Calculated properties

crystal & space group & case & method & remark & substitution energy [eV] \\
\hline
Hf4GaC3 & P63/mmc & N substituting for C (site 2 of 2), 1 in 18 & PBEsol & doubtful & -1.95 \\
phi-AgIn2 & I4/mcm & V substituting for In, 1 in 16 & MS0 & doubtful: it includes the strain energy of another functional's geometry & 0.93 \\
TiMo3Se3Te5 & P1 & Sb substituting for Se (next to 1 Mo and 2 Ti), 1 in 6 & r2SCAN+rVV10 & - & 2.27 \\
Zr6C5 & C2/m & N substituting for C (site 1 of 3), 1 in 15 & LDA & doubtful: it includes the strain energy of another functional's geometry & -2.92 \\
LaH$_{6}$P$_{3}$O$_{12}$ & No. 143 & As atom occupying a P lattice site ($\mathrm{As_{P}}$), on 1 of 9 sublattice sites & PBEsol & doubtful: the cell isn't fully relaxed & 3.89 \\
Ga$_{7}$AlN$_{5}$As$_{3}$ & No. 156 & Sn atom occupying a Ga lattice site ($\mathrm{Sn_{Ga}}$) (next to 1 N), on 1 of 14 sublattice sites & r²SCAN & - & 2.39 \\
Mg$_{2}$ScBiO$_{6}$ & No. 146 & Sn atom occupying a Bi lattice site ($\mathrm{Sn_{Bi}}$), on 1 of 4 sublattice sites & optB86b-vdW & doubtful: it includes the strain energy of another functional's geometry & -0.68 \\
D019 MoIr$_{3}$ & - & Cr atom occupying an Ir lattice site ($\mathrm{Cr_{Ir}}$), on 1 of 18 sublattice sites & SCAN+rVV10 & doubtful: it includes the strain energy of another functional's geometry & 0.12 \\
La$_{2}$PtAuZn$_{4}$ & No. 38 & Ni atom occupying a Pt lattice site ($\mathrm{Ni_{Pt}}$), on 1 of 4 sublattice sites & MS-PBEl & doubtful: it includes the strain energy of another functional's geometry & 1.53 \\
barium metatitanate & No. 38 & Mg atom occupying a Ti lattice site ($\mathrm{Mg_{Ti}}$), on 1 of 8 sublattice sites & HSE06 & doubtful: the cell isn't fully relaxed & 7.48 \\
Ca$_{2}$BiSbO$_{6}$ & No. 148 & As atom occupying a Sb lattice site ($\mathrm{As_{Sb}}$), on 1 of 4 sublattice sites & vdW-DF-cx & doubtful: it includes the strain energy of another functional's geometry & 0.98 \\
A15 V$_{3}$Pd & - & Zn atom occupying a vanadium lattice site ($\mathrm{Zn_{V}}$), on 1 of 24 sublattice sites & r²SCAN & - & -0.01 \\
GdVO4 & I41/amd & Hf substituting for Gd, 1 in 6 & r²SCAN & - & 1.61 \\
Yb$_{3}$Si$_{5}$ & No. 157 & Ge atom occupying a Si lattice site ($\mathrm{Ge_{Si}}$) (3-fold site), on 1 of 15 sublattice sites & PBEsol & - & 0.08 \\
MgAg$_{2}$GeS$_{4}$ & No. 82 & Sn atom occupying a Ge lattice site ($\mathrm{Sn_{Ge}}$), on 1 of 5 sublattice sites & PET-MAD-S 1.6 (machine-learned potential) & - & -0.06 \\
ilmenite-type zinc metagermanate & No. 148 & Pd atom occupying a Zn lattice site ($\mathrm{Pd_{Zn}}$), on 1 of 8 sublattice sites & WC & doubtful: it includes the strain energy of another functional's geometry & 3.63 \\
HfTa2Nb2C5 & R-3m & Zr substituting for Ta, 1 in 8 & SevenNet-l3i5 (machine-learned potential) & - & -0.70 \\
CuHg$_{2}$BSe$_{4}$ & No. 82 & Al atom occupying a B lattice site ($\mathrm{Al_{B}}$), on 1 of 5 sublattice sites & LDA & doubtful: it includes the strain energy of another functional's geometry & -1.94 \\
ordered Mg$_{0.125}$Cd$_{0.875}$Te & No. 121 & Al atom occupying a Cd lattice site ($\mathrm{Al_{Cd}}$) (site 3 of 3), on 1 of 14 sublattice sites & PBEsol & - & 0.98 \\
Ni2Ge & P63/mmc & Mn substituting for Ni (11-fold site), 1 in 24 & HSE06 & doubtful & 0.93 \\
In$_{4}$Au$_{3}$SnBi & No. 156 & Ge atom occupying an In lattice site ($\mathrm{Ge_{In}}$) (site 4 of 4), on 1 of 16 sublattice sites & r²SCAN & - & 0.79 \\
Ti$_{3}$Cu & No. 221 & W atom occupying a Ti lattice site ($\mathrm{W_{Ti}}$), on 1 of 24 sublattice sites & PBEsol & - & 0.09 \\
Pd$_{5}$SnP & No. 123 & In atom occupying a Sn lattice site ($\mathrm{In_{Sn}}$), on 1 of 4 sublattice sites & MACE-MPA-0 (machine-learned potential) & - & -0.10 \\
TaRu$_{5}$Al$_{4}$ & No. 123 & Cu atom occupying a Ru lattice site ($\mathrm{Cu_{Ru}}$) (next to 4 Al, 6 Ru and 4 Ta), on 1 of 20 sublattice sites & SevenNet-l3i5 (machine-learned potential) & - & 0.73 \\